DFT results

Compound; Space group; System; Functional; Strain energy [meV/atom]; Direction-averaged in-plane stress σ_ip (positive for tension) [GPa]
Si7C; P-4m2; -2.4% biaxial strain in the (110) plane; Tersoff (force field); 11.38; -4.480